Calculations on ZnTiF6 (Fm-3m) with PBEsol yield a calculated minimum direct energy gap of 4.420 eV. Calculations on Cd4HgSeTe4 (I-4) (+1.2% uniaxial strain along [110]) with r²SCAN0+SOC yield a mean atomic volume of 33 Å³/atom.